Computed values

Al4Cu5Pt (P3m1, no. 156) by HSE06 (remark: doubtful) -> electronic DOS in a window of about ±0.2 eV centered on the Fermi energy 0.346 states/eV per atom
CdAsP (C2), at 1 GPa by SCAN+rVV10 -> electronic DOS in a window of about ±0.2 eV centered on the Fermi energy 0.283 states/eV per atom
Ni2PdSi2 (I4/mmm, no. 139) by PBEsol+SOC -> electronic DOS in a window of about ±0.2 eV centered on the Fermi energy 0.602 states/eV per atom
Co3Ir2Si5 (C2/m, no. 12) by MS0 -> electronic DOS in a window of about ±0.2 eV centered on the Fermi energy 0.410 states/eV per atom
Co3In2 (P4/mmm, no. 123) by r2SCAN (remark: doubtful) -> electronic DOS in a window of about ±0.2 eV centered on the Fermi energy 0.625 states/eV per atom, spin polarization near the Fermi level -34.38 %
Ba2Cu4Sn3Bi (P-4m2), on the lattice of Ba2Pd4Sn3Bi by HSE06 -> electronic DOS in a window of about ±0.2 eV centered on the Fermi energy 0.419 states/eV per atom
Co2Sn3 (P63/mmc, no. 194) by PBEsol -> electronic DOS in a window of about ±0.2 eV centered on the Fermi energy 0.738 states/eV per atom
Cu3Au-type MnPt3 by revTPSS -> electronic DOS in a window of about ±0.2 eV centered on the Fermi energy 0.747 states/eV per atom, Fermi-surface average of v_F 4.211 10⁵ m/s, spin polarization near the Fermi level 23.22 %, maximum site-projected spin moment 3.736 μ_B; vs expt.: ordered moment = 3.6 μB (Cu3Au type, for Mn, 77 K, atomically ordered)
F2InMoO (P4/mmm, no. 123) by MS0 -> electronic DOS in a window of about ±0.2 eV centered on the Fermi energy 0.485 states/eV per atom
Ge2Ta2Ti (P4/mbm, no. 127), [001]–[100] shear strain: +2.25% by PBEsol -> electronic DOS in a window of about ±0.2 eV centered on the Fermi energy 0.341 states/eV per atom, E_strained − E_unstrained 3.435 meV per atom, shearing stress 3.061 GPa
MnRuNi2Al4 (P4/mmm) by r2SCAN -> electronic DOS in a window of about ±0.2 eV centered on the Fermi energy 0.437 states/eV per atom, spin polarization near the Fermi level 2.46 %, maximum site-projected spin moment 3.162 μ_B
vanadium aluminium carbide MAX phase (P63/mmc, no. 194), +0.75% isotropic strain within the (10-10) plane by r2SCAN -> electronic DOS in a window of about ±0.2 eV centered on the Fermi energy 0.551 states/eV per atom, E_strained − E_unstrained 1.649 meV per atom, average of the two in-plane principal stresses (tension taken as positive) 2.910 GPa
Sc2TaCo (Imm2) by LDA -> electronic DOS in a window of about ±0.2 eV centered on the Fermi energy 1.016 states/eV per atom, Fermi-surface average of v_F 2.379 10⁵ m/s
AuRh2 (P-3m1, no. 164) by PBEsol+SOC -> electronic DOS in a window of about ±0.2 eV centered on the Fermi energy 1.319 states/eV per atom
Cr2S6Ti (C2/m, no. 12), +1.5% [010] uniaxial strain, lateral dimensions fixed by rVV10 -> electronic DOS in a window of about ±0.2 eV centered on the Fermi energy 0.480 states/eV per atom, spin polarization near the Fermi level 65.92 %, maximum site-projected spin moment 2.286 μ_B, E_strained − E_unstrained 1.549 meV per atom, stress along the uniaxial loading direction (positive for tension) 1.852 GPa
CuGa2NiPt4 (P4/mmm, no. 123) by MS1 -> electronic DOS in a window of about ±0.2 eV centered on the Fermi energy 0.560 states/eV per atom
Au3SiTe4 (I-42m, no. 121) by HSE06 -> electronic DOS in a window of about ±0.2 eV centered on the Fermi energy 0.450 states/eV per atom
Al5Cu4 (P-1, no. 2) by PBEsol -> electronic DOS in a window of about ±0.2 eV centered on the Fermi energy 0.300 states/eV per atom
MgNi2Si2Sr (P-3m1, no. 164), in the SrMgPt2Si2 lattice by PBEsol -> electronic DOS in a window of about ±0.2 eV centered on the Fermi energy 0.486 states/eV per atom
AlHfSc (P63/mmc, no. 194) by LDA -> electronic DOS in a window of about ±0.2 eV centered on the Fermi energy 1.529 states/eV per atom
TaPdTe4 (Cm), +1% biaxial strain in the (100) plane by HSEsol -> electronic DOS in a window of about ±0.2 eV centered on the Fermi energy 0.423 states/eV per atom
Al4CoFe3 (P4/mmm, no. 123), P = 4 GPa by PBEsol -> electronic DOS in a window of about ±0.2 eV centered on the Fermi energy 0.876 states/eV per atom, spin polarization near the Fermi level -63.88 %, maximum site-projected spin moment 0.702 μ_B, magnetocrystalline anisotropy energy (MAE, easy axis positive) -0.008 meV per atom, magnetocrystalline anisotropy energy density (positive for an easy axis) -0.116 MJ/m³, orbital magnetic moment μ_L of the most magnetic species 0.036 μ_B
MgOSc2Ti (P4/mmm, no. 123), in the MgSc2ZrO lattice by TPSS -> electronic DOS in a window of about ±0.2 eV centered on the Fermi energy 0.792 states/eV per atom
N5Sc4Zr (I4/m, no. 87), +1% isotropic strain within the (100) plane by WC -> electronic DOS in a window of about ±0.2 eV centered on the Fermi energy 0.148 states/eV per atom
AlMg3Pd4 (I4/mmm, no. 139) by HSE06 -> electronic DOS in a window of about ±0.2 eV centered on the Fermi energy 0.328 states/eV per atom
Al3GaLa2Pd4 (P-4m2, no. 115), -3.6% uniaxial strain parallel to [001] by LDA+SOC (remark: doubtful) -> electronic DOS in a window of about ±0.2 eV centered on the Fermi energy 0.587 states/eV per atom, E_strained − E_unstrained 3.864 meV per atom
Cd3Pt3Sc2Zr (Amm2, no. 38) by PBEsol -> electronic DOS in a window of about ±0.2 eV centered on the Fermi energy 0.741 states/eV per atom
MgCd8 (I4/mmm) by HSE06 -> electronic DOS in a window of about ±0.2 eV centered on the Fermi energy 0.330 states/eV per atom
Rh2ScTi (P4/mmm, no. 123) by PBEsol -> electronic DOS in a window of about ±0.2 eV centered on the Fermi energy 0.723 states/eV per atom, Fermi-surface average of v_F 3.420 10⁵ m/s
PtPu (Pm-3m, no. 221) by LDA -> electronic DOS in a window of about ±0.2 eV centered on the Fermi energy 3.773 states/eV per atom, Fermi-surface average of v_F 1.446 10⁵ m/s, spin polarization near the Fermi level 87.40 %, maximum site-projected spin moment 5.080 μ_B
SnU (R-3m, no. 166), +0.8% uniaxial strain parallel to [0001] by WC -> electronic DOS in a window of about ±0.2 eV centered on the Fermi energy 2.189 states/eV per atom, Fermi-surface average of v_F 2.395 10⁵ m/s, spin polarization near the Fermi level 54.56 %, maximum site-projected spin moment 1.722 μ_B
AuNi4Sr (P-6m2, no. 187) by OFR2 -> electronic DOS in a window of about ±0.2 eV centered on the Fermi energy 0.888 states/eV per atom, spin polarization near the Fermi level -63.10 %, maximum site-projected spin moment 0.525 μ_B